Simulation summary

At the optB88-vdW//rev-vdW-DF2 level, Ru(CH$_2$CCH$_2$)* → Ru* + CH$_2$CCH$_2$* on the Ru(0001) surface (remark: the same calculation in rev-vdW-DF2 missed its lab check) shows an activation barrier from the adsorbed reactant of 0.21 eV.